Simulation summary

crystal	space group	functional	result
BaZn<sub>2</sub>GaSn	#107	r²SCAN	ε″ (interband, 3 eV) 17; ε″ (interband, 5 eV) 5.8
Sr<sub>2</sub>IrIn<sub>2</sub>	#12	r²SCAN	ε″ (interband, 3 eV) 7.7; ε″ (interband, 5 eV) 3.6
CaY<sub>2</sub>Pd<sub>3</sub>	#123	r²SCAN	ε″ (interband, 0.5 eV) 32; ε″ (interband, 0.75 eV) 12; ε″ (interband, 1 eV) 15; ε″ (interband, 1.25 eV) 19; ε″ (interband, 1.5 eV) 17; ε″ (interband, 2 eV) 7.6
Ba10Bi4O3	I4/mmm	r2SCAN+rVV10	ε″ (interband, 0.5 eV) 23; ε″ (interband, 0.75 eV) 9.5; ε″ (interband, 1 eV) 3.6; ε″ (interband, 1.25 eV) 1.8; ε″ (interband, 1.5 eV) 1.0; ε″ (interband, 2 eV) 3.9